Calculated properties

crystal	symmetry	case	functional	remark	result
BiTaTi2	P4/mmm	-	TPSS	-	theoretical band gap 0.0 eV
Cu2Pd	C2/m	at 4 GPa	hybrid DFT (HSE06)	-	theoretical band gap 0.0 eV
CSi7	Pmm2	-	DFT (r2SCAN)	-	lowest optical phonon at the zone centre (negative if imaginary) 139.4 cm⁻¹
Ti3AlN2	P63/mmc	-	DFT-LDA	doubtful: it includes the strain energy of another functional's geometry	energy of formation -1.7 eV/atom
Au3Ba2Ge	Pmm2	-	PBEsol+D3(BJ)	doubtful: it relaxed to a cell whose proportions differ from the given one's by over 8%	theoretical band gap 0.0 eV
TiAl2Si	I4/mmm	-	hybrid DFT (HSE06)	without LO-TO splitting	top optical phonon 393 cm-1
AuCs2I	R-3m	-	DFT (PBEsol)	doubtful	hole mass (harmonic mean over directions) 1.195 m_e
TiTaMo4	Cmmm	-	DFT (r2SCAN)	-	lattice constant a 4.468 Å; lattice constant b 9.629 Å; lattice constant c 4.464 Å; density 10.59 g/cm³; mean distance to the nearest neighbour 2.714 Å